| Compound | Space group | Case | Functional | Remark | Result |
|---|---|---|---|---|---|
| hexagonal LiBC | No. 194 | - | r2SCAN meta-GGA | - | rms displacement at 298 K (Li, c) 0.104 Å; rms displacement at 298 K (Li, perpendicular to c) 0.096 Å; rms displacement at 298 K (B, c) 0.070 Å; rms displacement at 298 K (B, perpendicular to c) 0.053 Å; rms displacement at 298 K (C, c) 0.080 Å; rms displacement at 298 K (C, perpendicular to c) 0.050 Å |
| monoclinic Ba(BrO3)2 | No. 15 | at 300 K | r2SCAN meta-GGA | - | frequency below which heat is carried (50%) 36 cm-1; frequency below which heat is carried (90%) 114 cm-1 |
| hexagonal La3CoInS7 | No. 173 | at 300 K | r2SCAN meta-GGA | - | frequency below which heat is carried (50%) 31 cm-1; frequency below which heat is carried (90%) 71 cm-1 |
| orthorhombic BaCu2HfS4 | No. 23 | - | r2SCAN meta-GGA | - | strongest infrared line 339 cm-1; strongest infrared line's intensity 499 km/mol; total infrared intensity 1814 km/mol; highest polar longitudinal frequency 374 cm-1 |
| triclinic CsPO2S | No. 2 | - | r2SCAN+rVV10 | - | rms displacement along one axis at 0 K (Cs) 0.052 Å; rms displacement along one axis at 0 K (P) 0.049 Å; rms displacement along one axis at 0 K (O) 0.068 Å; rms displacement along one axis at 0 K (S) 0.065 Å |
| rhombohedral Ni2ScAsO6 | No. 146 | - | r2SCAN+U and HSE06 | signs depend on the cell's orientation | piezoelectric stress coefficient (e11) -0.29 C/m²; piezoelectric stress coefficient (e14) 0.02 C/m²; piezoelectric stress coefficient (e15) 0.65 C/m²; piezoelectric stress coefficient (e22) 0.29 C/m²; piezoelectric stress coefficient (e31) 0.30 C/m²; piezoelectric stress coefficient (e33) 0.43 C/m² |
| tetragonal AgMn2InS4 | No. 121 | - | r2SCAN meta-GGA | - | rms displacement along one axis at 298 K (Ag) 0.171 Å; rms displacement along one axis at 298 K (Mn) 0.124 Å; rms displacement along one axis at 298 K (In) 0.118 Å; rms displacement along one axis at 298 K (S) 0.119 Å |
| arsenopyrite-type FeAsTe | - | - | r2SCAN meta-GGA | - | calculated least direct gap with spin-orbit coupling 0.92 eV |